DFT results

When barium pyroborate (space group P2₁/c) is calculated with HSE06, the calculated min. direct gap is 5.53 eV and the bandgap calculated with spin–orbit coupling (SOC) is 5.51 eV.
We ran HSE06 on CsFeTiSe₃ (space group P2₁/m) and found that its calculated min. direct gap is 0.99 eV.
We ran HSE06 on BaCo₂S₃ (space group Cmcm) and found that its calculated min. direct gap is 2.44 eV.
We ran HSE06 on AcPaS4 (space group P4/mmm) and found that its calculated min. direct gap is 1.52 eV, its bandgap calculated with spin–orbit coupling (SOC) is 1.22 eV and its calculated E_g^dir (with SOC) is 1.38 eV.
When LiCo(CO₃)(PO₄) (space group P2₁) is calculated with HSE06, the calculated min. direct gap is 2.68 eV.
When PbPaF₆ (space group Fm3̄m) is calculated with HSE06, the calculated min. direct gap is 3.53 eV.
We ran HSE06 on WHCl₆ (space group P1̄) and found that its calculated min. direct gap is 1.40 eV.
When ScAlTe₃ (space group Ama2) is calculated with HSE06, the calculated min. direct gap is 1.40 eV, the bandgap calculated with spin–orbit coupling (SOC) is 1.18 eV and the calculated E_g^dir (with SOC) is 1.20 eV.
We ran HSE06 on Fe(AsF₃)₂(AsF₆)₂ (space group P2₁/c) and found that its calculated min. direct gap is 4.10 eV.
We ran HSE06 on Li₂CuSb (space group F4̄3m) and found that its calculated min. direct gap is 1.86 eV, its bandgap calculated with spin–orbit coupling (SOC) is 0.75 eV and its calculated E_g^dir (with SOC) is 1.66 eV.
When RbTlAl2Br8 (space group R-3) is calculated with HSE06, the calculated min. direct gap is 5.19 eV, the bandgap calculated with spin–orbit coupling (SOC) is 4.74 eV and the calculated E_g^dir (with SOC) is 4.88 eV.
When RuCd₂H₆ (space group Fm3̄m) is calculated with HSE06, the calculated min. direct gap is 4.18 eV and the bandgap calculated with spin–orbit coupling (SOC) is 3.87 eV.
We ran HSE06 on Ba₂CoO₄ (space group Pnma) and found that its calculated min. direct gap is 3.19 eV.
When rhenium ditelluride (space group P1̄) is calculated with HSE06, the calculated min. direct gap is 1.25 eV, the bandgap calculated with spin–orbit coupling (SOC) is 0.82 eV and the calculated E_g^dir (with SOC) is 1.14 eV.
When Ba₂SrNbO₆ (space group P2₁/c) is calculated with HSE06, the calculated min. direct gap is 0.43 eV.
We ran r2SCAN+rVV10 on RbKEu₂Bi₂ (space group P4mm) and found that its calculated min. direct gap is 0.21 eV and its bandgap calculated with spin–orbit coupling (SOC) is 0.00 eV.
We ran HSE06 on K₃Sr₂IrO₆ (space group C2/m) and found that its calculated min. direct gap is 1.73 eV.
When BiCuO(AsO₄) (space group P1̄) is calculated with HSE06, the calculated min. direct gap is 3.91 eV and the bandgap calculated with spin–orbit coupling (SOC) is 3.84 eV.
We ran r2SCAN+rVV10 on C₆H₄N₂S₄ (space group P2₁/c) and found that its calculated min. direct gap is 2.22 eV.
When Cs₄PtS (space group P4/mmm) is calculated with r²SCAN, the calculated min. direct gap is 1.48 eV and the bandgap calculated with spin–orbit coupling (SOC) is 1.09 eV.
We ran HSE06 on WFeGe (space group F-43m) and found that its calculated min. direct gap is 1.79 eV, its bandgap calculated with spin–orbit coupling (SOC) is 0.81 eV and its calculated E_g^dir (with SOC) is 1.61 eV.
We ran r²SCAN on K₃TeO₃F₃ (space group R3) and found that its calculated min. direct gap is 3.55 eV and its bandgap calculated with spin–orbit coupling (SOC) is 3.55 eV.
We ran HSE06 on Tl₂PuO₂Cl₄ (space group C2/m) and found that its calculated min. direct gap is 2.23 eV.
When AuHI (space group Fmmm) is calculated with HSE06, the calculated min. direct gap is 3.02 eV, the bandgap calculated with spin–orbit coupling (SOC) is 2.14 eV and the calculated E_g^dir (with SOC) is 2.86 eV.
We ran HSE06 on Rb2TlFeCl6 (space group R-3m) and found that its calculated min. direct gap is 2.29 eV and its bandgap calculated with spin–orbit coupling (SOC) is 2.23 eV.
We ran HSE06 on lead(II) tellurite (space group P4₁) and found that its calculated min. direct gap is 4.13 eV, its bandgap calculated with spin–orbit coupling (SOC) is 3.62 eV and its calculated E_g^dir (with SOC) is 3.83 eV.
We ran HSE06 on TlPb₂LaBr₈ (space group P2/m) and found that its calculated min. direct gap is 3.82 eV, its bandgap calculated with spin–orbit coupling (SOC) is 2.88 eV and its calculated E_g^dir (with SOC) is 3.19 eV.
We ran HSE06 on Cs₂KAlSb₂ (space group Ibam) and found that its calculated min. direct gap is 1.72 eV, its bandgap calculated with spin–orbit coupling (SOC) is 1.63 eV and its calculated E_g^dir (with SOC) is 1.72 eV.
We ran HSE06 on FrNaBr₂ (space group P4/nmm) and found that its calculated min. direct gap is 5.15 eV, its bandgap calculated with spin–orbit coupling (SOC) is 4.94 eV and its calculated E_g^dir (with SOC) is 4.94 eV.
We ran HSE06 on K₃TmF₆ (space group P2₁/c) (remark: 4f levels left out) and found that its calculated min. direct gap is 8.86 eV.
We ran HSE06 on EuNiAtO6 (space group P312) and found that its calculated min. direct gap is 2.05 eV.
When Na₄OIBr (space group I4mm) is calculated with HSE06, the calculated min. direct gap is 3.56 eV, the bandgap calculated with spin–orbit coupling (SOC) is 3.52 eV and the calculated E_g^dir (with SOC) is 3.52 eV.